DFT results

Compound & System & Theory & Remark & Result \\
\hline
reaction RhCp(CO)2* → Rh(cyclo[CCHCHCHCH])(CO)2* + H* on Rh(211) precovered with 7.3 CO per nm² & simulation cell of 1.78 nm² in the surface plane & rev-vdW-DF2 & the barrier may be too high, as the path starts above the reactants' lowest state & C-H bond length in the transition state (breaking bond) 1.59 Å; TS imaginary mode frequency with a frozen slab (absolute value) 722 cm-1; transition-state net Bader charge of the adsorbate -0.04 e; zero-point energy contribution to the forward activation barrier -0.13 eV \\
aqueous-phase oxidation of SiF3-SnH3 (a cluster representing SiGeSn) at the Si-Sn bond by the HO2⁻ ion & 3 further explicit waters, etchant at 1 mol/L, a third alternative to the lowest path found, multistep oxidation & ωB97M-V/SMD//B3LYP-D4 & this method missed its lab check; rough, as a constrained structure stands in for a saddle & maximum Gibbs energy rise from the reactants or any minimum to a later transition state at 25 °C 42.1 kJ/mol \\
the gas-phase protolysis Pt(CH3O)(MeCp)(CH3)2 + CH3OH → Pt(CH3O)2(MeCp)(CH3) + CH4 & - & ωB97X-D3(BJ) & - & activation entropy ΔS‡ at 298 K and 1 bar for the singlet pathway from isolated reactants -160.4 J/(mol K); zero-point energy of the singlet transition state relative to the separated reactants -9.8 kJ/mol \\
clean Ir(111) surface & Cl atom (bonded to Si) of intact adsorbed SiCl2, coverage = 0.98/nm2 & PBEsol ΔSCF on r2SCAN+rVV10 geometries & its lab check passed, but had no case like this; at best metastable, as a reacted form is lower & EB(Cl 2p3/2) (EF = 0, calibrated to one experimental line) 198.87 eV \\